Simulation summary

compound	space group	system	expt.	functional	remark	result
AsGa3Sb2	#156	+2% isotropic strain within the (0001) plane	-	CHGNet 0.3.0 (machine-learned potential)	-	atomic volume 28.2 Å^3/atom
cubic perovskite NaNbO3	-	-	optical gap 3.29 eV (cubic, powder, polymerised gel synthesis, UV-visible absorption)	GW (G0W0@PBE)	-	calculated electronic band gap 2.60 eV
AsCuSe2	#115	-	-	PBEsol	-	atomic volume 22.3 Å^3/atom
Al2TaNbO8	Cm	-	-	r²SCAN+rVV10	-	effective mass of electrons 1.53 mₑ
HfN2W	#156	-	-	PET-OMat-S (machine-learned potential)	without LO-TO splitting	highest Γ-point phonon frequency 569 cm-1
A15 AuNb3	-	+3% [110] uniaxial strain	-	PBEsol	-	density 11.34 g/cc; average nearest-neighbour interatomic distance 2.663 Å; minimum distance from Nb to its nearest neighbors 2.576 Å; longest Nb bond length in the first coordination shell 3.257 Å; mean strain normal to the load axis -1.063 %
beta-N4Si3	-	-	-	revPBE+D3(BJ)	doubtful: it includes the strain energy of another functional's geometry	total-energy difference E − E_P31c -7.63 meV per atom
InAlN2	P3m1	+1% biaxial strain in the (0001) plane, other dimensions held	-	RPBE+D3	-	effective mass of electrons 0.15 mₑ